formula	space group	system	functional	remark	segregation energy per Mn atom from the bulk to the relaxed fracture surface (negative for an embrittler) [eV]	relaxed (W_sep − W_sep,pure)/W_sep,pure [%]
aluminium (Al)	No. 225	brittle cleavage along a (111) sheet of Mn solutes occupying Al lattice sites, 3.63 Mn atoms/nm² (1 per 4 primitive surface cells), charge-neutral supercell, cleaved between atomic layers 2.30 Å apart	r²SCAN+rVV10 on r²SCAN geometries	the same calculation in r2SCAN missed its lab check	0.16	4.3